{"compound": "gas-phase protolytic ligand exchange between WCl₅ and CH₃C(O)OH forming W(CH₃C(O)O)Cl₄ and HCl", "method": "transition-state theory with Eckart tunneling on PW6B95-D3(BJ)//ωB97X-D3(BJ)", "remark": "the same calculation in ωB97M-V missed its lab check on rates; part of the path wasn't followed, so the barrier may be higher; overstated, as the saddle lies below the reactants; strong spin-orbit coupling is left out", "common logarithm of the high-pressure limiting rate coefficient in cm³ molecule⁻¹ s⁻¹ at 100 °C": -14.3, "common logarithm of the high-pressure limiting rate coefficient in cm³ molecule⁻¹ s⁻¹ at 200 °C": -14.2, "common logarithm of the high-pressure limiting rate coefficient in cm³ molecule⁻¹ s⁻¹ at 300 °C": -14.1, "common logarithm of the high-pressure limiting rate coefficient in cm³ molecule⁻¹ s⁻¹ at 400 °C": -14.0}